First-principles data

We ran PBE0 on a neutral As interstitial in Ga2AlAs3 (P3m1) (24-atom cell) (remark: doubtful) and found that its net spin moment of the cell is 1 μB.

When a (1 0 0)-oriented BaZnPF surface (P4/nmm, #129) (film 8.3 angstroms in thickness) is calculated with GGA-PBE, the ionization energy is 3.8 eV.

When an isolated sheet of BiSbSTe2 (R3m, #160) (3L) is calculated with PET-MAD-S 1.6+D3(BJ) (machine-learned potential), the cleavage energy is 0.4 J/m2.

We ran PET-MAD-S 1.6 (machine-learned potential) on scandium on a lattice site (Sc_{Ti}) (14-fold site) in titanium (Ti) (Cmmm, #65) (1-in-36 doping, with +3% equibiaxial strain parallel to (10-10)) and found that its substitution energy is 0.2 eV.

When a neutral yttrium vacancy (V_{Y}) in YSc2InN4 (I4/mmm, #139) (32-atom simulation cell) is calculated with GGA-PBEsol (remark: doubtful: the moment doesn't fit the electron count, so bands are partly filled on this k-mesh), the net spin moment of the cell is 1.532 μB and the largest spin moment on one atom is 0.210 μB.

We ran GGA-PBEsol on a neutral lithium interstitial (Li_{i}) in LaYNb2O8 (C2, #5) (24-atom simulation cell) (remark: doubtful) and found that its net spin moment of the cell is 0.001 μB and its largest spin moment on one atom is 0.002 μB.

We ran DFT-LDA on the (1 1 0) face of molybdenum (Mo) (film 15.4 angstroms in thickness) and found that its density of states within about 0.2 eV of the Fermi level is 0.779 states/eV per atom.

We ran HSE06@PBE on an isolated sheet of WMoTe4 (Pmma, #51) (number of layers: 1) and found that its electron affinity is 3.3 eV.

When a neutral tellurium-on-selenium antisite (Te_{Se}) in NbWSe2Te2 (P-6m2, #187) (24 atoms per supercell, pure elements as reference) is calculated with vdW-DF-cx (remark: doubtful: it includes the strain energy of another functional's geometry), the formation energy is 0.6 eV.

In experiments on In (I4/mmm), the mean surface energy is 0.63 J/m² (generally measured just below melting point). We ran GGA-PBE on a (1 1 0)-oriented bcc indium surface (film 13.5 angstroms in thickness) and found that its surface energy is 0.3 J/m2.

When a (1 0 1)-oriented Sc2BiO4Br surface (P4/mmm, #123) (film 3.6 angstroms in thickness) is calculated with HSEsol, the calculated band gap is 3.4 eV.

When bulk AlN (zinc blende, F-43m) is measured, the band gap is 5.34 eV (indirect). When a (1 1 0)-oriented zinc-blende aluminum nitride surface (film 6.2 angstroms in thickness) is calculated with HSE06@PBE, the calculated band gap is 3.8 eV.